Formula  Space group  Method  Volume [Å³/atom]
BeCd4S4Se  R3m  MACE-MPA-0 (machine-learned potential)  24.6
YSn  P2₁/m  SG4  26.6